Calculations on a hydrogen–vacancy defect pair (Hᵢ–Vac_As) in cubic gallium arsenide (charge +2, C3v symmetry, local vibrational mode: the 2nd highest of 2, a bend or wag of H across its bond to Ga, 2-fold degenerate) with r²SCAN yield a Δω_harm (H→D at the defect) of -146.9 cm-1 and a H/D wavenumber ratio in the harmonic approximation on deuteration of the defect of 1.391. With r2SCAN+rVV10, we obtain for the reaction O-AlEt2* + OH → O-AlEt(CH2CH2)* + H2O (hydrogen abstraction by a radical; following O-H* + AlEt3 → O-AlEt2* + C2H6; the grafted Al is bonded to one O and one OH of the surface) on α-cristobalite SiO2(101) with 4.9 single silanols per nm² (1.63 nm² cell) a zero-point vibrational energy (ZPVE) correction to the energy of reaction, from separated reactants to separated products of -0.05 eV. With r2SCAN-D4//ωB97X-D3(BJ), we obtain for the reactant complex of the gas-phase silylation Ru(Me-amd)2(CO)2 + SiH2Cl2 → Ru(Me-amd)(SiHCl2)(CO)2 + HMe-amd (singlet; HMe-amd: N,N'-dimethylacetamidine, Me-amd: N,N'-dimethylacetamidinate) (remark: not checked against measurements) a relative enthalpy at 298 K (vs. separated reactants) of -12.0 kJ mol⁻¹. Calculations on an O atom (neighbours Zn at 1.91 Å (which has 4 O), Zn at 1.93 Å (4 O), In at 2.12 Å (4 O); 2.85 Å from the defect) at an O vacancy holding two H (charge 0; as two H on metals; the missing O was bonded to 2 In, 1 Ga and 1 Zn; nearest metals Zn at 2.1 Å, Ga at 2.1 Å, In at 2.2 Å, In at 2.3 Å and In at 3.4 Å) in amorphous 5:1:3 indium-gallium-zinc oxide with HSE06 on r2SCAN geometries (remark: such values missed their lab check; a learned potential made the glass) yield a C_Q(¹⁷O) of 4.64 MHz and an electric-field-gradient (EFG) asymmetry η of 0.24. With LAK ΔSCF on r2SCAN geometries, we obtain for a metal with a share of the trapped electrons at interstitial H (charge -1; with two electrons trapped on metals) in amorphous 1:3:6 indium-gallium-zinc oxide (remark: not checked against measurements; a learned potential made the glass; without the cell's charged background, about 0.2 eV higher per unit of positive charge; some sites may ionize in a larger cell; some sites include a lasting rearrangement of the glass; most sites are probably less stable than at charge +1) a Ga 2p XPS binding-energy shift from the element's average in the defect-free film (mean over 11 Ga-occupied sites) of -0.53 eV, a ΔEB(Ga 2p) relative to the Ga average in the defect-free film (minimum of 11 Ga sites) of -0.94 eV and a ΔBE(Ga 2p) relative to the Ga mean in the defect-free film (max of 11 Ga sites) of -0.31 eV. Calculations on a shorted capacitor of tetragonal (P4mm) PbZr0.5Ti0.5O3 (001) between Pd(001) electrodes (17 cation planes thick, ending in (Zr,Ti)O2, ordered alloy, fcc Pd strained to fit the film, abrupt single-domain model) with spin-polarized r2SCAN+rVV10 on geometries relaxed without spin (remark: the same calculation in HSE06 missed its lab check; sensitive to spin) yield a Φn (P pointing away from the interface) of 1.84 eV, a Φn (P pointing toward the interface) of 0.54 eV, a Schottky barrier for holes ΦBp (P away from the contact) of 0.98 eV and an EF − EV at the interface that the polarisation points towards of 2.28 eV. Calculations on a chlorine substitutional (Cl_C) in diamond (carbon) (total magnetic moment 3 μB for q = 0 and 2 μB for q = -1) with DD-r2SCAN (remark: the spin is unsure; such barriers missed their lab check, and real ones can be far lower) yield a Marcus electron-capture barrier, q = 0 of 0.48 eV. Calculations on an ordered monolayer of the thiol C10H5F17S (R-SH → RS* + ½ H2, R = 1H,1H,2H,2H-perfluorodecyl) on bare Al(111) (3.63 molecules per nm², 1 per cell) with optB88-vdW on rev-vdW-DF2 geometries (remark: not checked against measurements; a thicker slab binds a little more weakly) yield a ΔE_rxn per molecule (vs uncoated surface + gas, negative if favourable) of -2.36 eV. Calculations on an intermediate species in the vapor-phase ligand exchange of Rh(CH₂CHCH₂)₃ with TiCl₄ producing Rh(CH₂CHCH₂)₂Cl and Ti(CH₂CHCH₂)Cl₃ (in the singlet state, with the new bonds and those yet to be cleaved) with ωB97X-D3(BJ) yield an entropy relative to the separated reactants at 298 K and 1 bar of -177.5 J/(mol K) and a Hirshfeld charge of the first reactant fragment of 0.37 e. With DD-PBE0 on HSE06 geometries, we obtain for Al on Si's site next to Si on Hf's site in HfSiO4 in I41/amd (charge 0, spin 1/2, about C1 symmetry, nucleus: O with 1 Si at 1.63 Å and 2 Hf at 2.13 to 2.24 Å, 4.92 Å from the atom with the most spin) (remark: a lower, rearranged state exists) a ¹⁷O Fermi contact term of -3.46 MHz, an axial component of the ¹⁷O hyperfine tensor, (A∥ − A_iso)/2 of -2.84 MHz and an atomic spin population (Voronoi partitioning) of 0.015 electrons. With r2SCAN on HSE06 geometries, we obtain for cadmium at the aluminum position (Cd_Al) in wurtzite aluminum nitride in P6₃mc, no. 186 (charge +1, spin 1, about C1 symmetry, nucleus: Al with 4 N at 1.87 to 1.89 Å, 1.89 Å from the atom with the most spin, the lower in isotropic coupling's size of 2 such) (remark: the isotropic part lacks core polarization) an isotropic hyperfine parameter a for ²⁷Al of -10.4 MHz and a ²⁷Al dipolar hyperfine coupling b (A∥ = a_iso + 2b) of 0.23 MHz. With r²SCAN, we obtain for a normal As-As bond with 2 extra H atoms near the Al₂O₃/In₀.₅Ga₀.₅As(001) interface with As termination (1.2 Å into In₀.₅Ga₀.₅As from its As-terminated (001) underside, which forms interface 2 with Al₂O₃) (remark: one site in one model; a lower state of another sort isn't counted; not checked against measurements) a binding energy (positive if bound) relative to 2 separate atoms of interstitial H 9.1 Å into the In0.5Ga0.5As (Fermi level at the VBM of In0.5Ga0.5As) of 2.12 eV, a binding energy (positive if bound) relative to 2 separate atoms of interstitial H 9.1 Å into the In0.5Ga0.5As (Fermi level at mid-gap of In0.5Ga0.5As) of 2.31 eV and a binding energy (positive if bound) relative to 2 separate atoms of interstitial H 9.1 Å into the In0.5Ga0.5As (Fermi level at the CBM of In0.5Ga0.5As) of 2.50 eV.